{"formula": "W2Mo6OsC9", "sg": "No. 189", "xc": "r2SCAN meta-GGA", "theoretical band gap [eV]": 0.00}
{"formula": "Bi4O2(SO4)S3", "sg": "P-1", "xc": "r2SCAN+rVV10", "theoretical band gap [eV]": 1.36}
{"formula": "YSi2N3", "sg": "No. 62", "xc": "r2SCAN meta-GGA", "theoretical band gap [eV]": 2.18}
{"formula": "Sb5B24O2N22Br6F", "sg": "P1", "xc": "HSE06 hybrid DFT", "theoretical band gap [eV]": 1.09}
{"formula": "HfVB4", "sg": "No. 55", "xc": "r2SCAN meta-GGA", "theoretical band gap [eV]": 0.00}
{"formula": "BaSm2Mn2Sb4", "sg": "No. 122", "xc": "HSE06 hybrid DFT", "remark": "4f levels left out", "theoretical band gap [eV]": 0.31}
{"formula": "K7Na7Ta2Nb12O28", "sg": "No. 147", "xc": "r2SCAN+rVV10", "theoretical band gap [eV]": 1.71}
{"formula": "TlAuSe", "sg": "No. 51", "xc": "HSE06 with spin-orbit coupling", "theoretical band gap [eV]": 0.38}
{"formula": "Be7Ni8Cr14Sn2O40", "sg": "No. 1", "xc": "r2SCAN meta-GGA", "theoretical band gap [eV]": 2.22}
{"formula": "As2Se3", "sg": "No. 12", "measured": "As2Se3 (amorphous): optical gap 1.75 eV (approximate)", "xc": "r2SCAN meta-GGA", "theoretical band gap [eV]": 0.69}
{"formula": "TlFeTe2", "sg": "Fdd2", "measured": "TlFeTe2 (phase not stated): band gap 0.42 eV (electrical conductivity vs temperature)", "xc": "HSE06 hybrid DFT", "theoretical band gap [eV]": 1.28}
{"formula": "Cs12TiPb5Sn3S4", "sg": "No. 1", "case": "start: r²SCAN", "xc": "GW (G0W0@r2SCAN)", "theoretical band gap [eV]": 1.74}
{"formula": "antiperovskite Ca3BiN", "xc": "HSE06 with spin-orbit coupling", "theoretical band gap [eV]": 0.63}
{"formula": "BaMn2N2", "sg": "P3", "xc": "HSE06 hybrid DFT", "theoretical band gap [eV]": 0.06}
{"formula": "KSrHfNbO6", "sg": "F-43m", "xc": "HSE06 hybrid DFT", "theoretical band gap [eV]": 3.95}
{"formula": "GdO2", "sg": "No. 12", "xc": "HSE06 hybrid DFT", "theoretical band gap [eV]": 5.51}